Formula & Symmetry & System & Functional & Work function [eV] \\
\hline
ScFe$_{3}$Si$_{2}$ & P6/mmm, No. 191 & (21$\bar{3}$2) facet & r2SCAN & 4.22 \\
Zr$_{2}$Al$_{5}$Ge & Cmmm, No. 65 & (111) facet & r2SCAN & 4.35 \\
YMoN$_{2}$ & Pnma, No. 62 & (103) facet & r2SCAN & 3.77 \\
Tm$_{2}$Rh$_{3}$Ge$_{5}$ & C2/c, No. 15 & (001) facet & r2SCAN & 4.32 \\
AgMg3Pd(PO4)3 & Imma & (010) surface & r2SCAN+rVV10 & 6.53 \\
Pd$_{3}$Se$_{8}$ & R$\bar{3}$, No. 148 & (11$\bar{2}$0) facet & r2SCAN & 5.18 \\
Hf$_{2}$In & P6$_{3}$/mmc, No. 194 & (21$\bar{3}$0) facet & r2SCAN & 3.61 \\
MnPd$_{4}$I & I4/mmm, No. 139 & (001) facet & r2SCAN & 4.91 \\
TaPd$_{3}$ & Pmmn, No. 59 & (001) facet & r2SCAN & 4.83 \\
YHfRe$_{3}$Os & P6$_{3}$mc, No. 186 & (10$\bar{1}$0) facet & r2SCAN & 3.42 \\
Pt$_{2}$ZnAl & I4/mmm, No. 139 & (114) facet & r2SCAN+rVV10 & 4.55 \\
Mn$_{4}$GeP & Pnma, No. 62 & (111) facet & r2SCAN & 3.74 \\
BaYb$_{4}$Te$_{5}$ & R$\bar{3}$m, No. 166 & (10$\bar{1}$7) facet & r2SCAN+rVV10 & 2.57 \\
Rb3Sc8S12 & C2/m & (101) surface & r2SCAN+rVV10 & 2.80 \\
Ti2TcBe & P4/mmm & (102) surface & r2SCAN & 4.47 \\
Zr$_{2}$O & I4$_{1}$/amd, No. 141 & (100) facet & r2SCAN & 3.19 \\